We ran r2SCAN meta-GGA on Mo4Si (Cmmm, No. 65) and found that its crystal density is 9.15 g/cc, its ΔE vs. competing phases is 124 meV per atom, its cohesive energy is 5.58 eV/atom and its DOS at the Fermi level is 0.52 per eV per atom.
We ran r2SCAN meta-GGA on Ba5Nb5O14 (P2/m, No. 10) and found that its crystal density is 6.63 g/cc, its ΔE vs. competing phases is 69 meV per atom, its cohesive energy is 6.39 eV/atom and its DOS at the Fermi level is 0.26 per eV per atom.
When CsInZr6F26 (P3m1, No. 156) is calculated with r2SCAN+rVV10, the crystal density is 4.23 g/cc and the cohesive energy is 5.71 eV/atom.
When post-perovskite Al2O3 is calculated with r2SCAN meta-GGA, the crystal density is 4.14 g/cc, the ΔE vs. competing phases is 294 meV per atom and the cohesive energy is 6.16 eV/atom. When Al2O3 (phase not stated) is measured, the density is 3.97 g/cm³ (298 K, fiber) and the cohesive energy is 3076 kJ/mol (298.15 K, enthalpy of atomisation at 298 K).
When Y2AgCuO4 (C2/m, No. 12) is calculated with r2SCAN meta-GGA, the crystal density is 5.41 g/cc, the ΔE vs. competing phases is 87 meV per atom and the cohesive energy is 5.82 eV/atom.
We ran r2SCAN meta-GGA on MoGa4 (Cmmm) and found that its crystal density is 7.00 g/cc, its cohesive energy is 3.21 eV/atom and its DOS at the Fermi level is 0.414 per eV per atom.
When Hf3Ta3Sn5 (P63/mmc, No. 194) (no spin) is calculated with r2SCAN meta-GGA, the crystal density is 12.23 g/cc, the cohesive energy is 5.67 eV/atom and the DOS at the Fermi level is 0.353 per eV per atom.
When Cu2BeO4 (Fd-3m, No. 227) is calculated with r2SCAN+U, the crystal density is 5.46 g/cc and the ΔE vs. competing phases is 159 meV per atom.
We ran r2SCAN meta-GGA on Nb8C (P-1, No. 2) and found that its crystal density is 8.31 g/cc, its ΔE vs. competing phases is 23 meV per atom, its cohesive energy is 6.74 eV/atom and its DOS at the Fermi level is 0.99 per eV per atom.
When Li2MnNb2O5 (R3m) is calculated with HSE06 hybrid DFT, the crystal density is 5.58 g/cc and the ΔE vs. competing phases is 54 meV per atom.
When epsilon-GaSe is calculated with r2SCAN+rVV10, the crystal density is 5.03 g/cc and the cohesive energy is 3.54 eV/atom. Measurements on GaSe (phase not stated) find a density of 5.03 g/cm³ (298 K).
We ran r2SCAN meta-GGA on K2LiTa3O9 (Pbam, No. 55) and found that its crystal density is 6.78 g/cc and its cohesive energy is 6.39 eV/atom.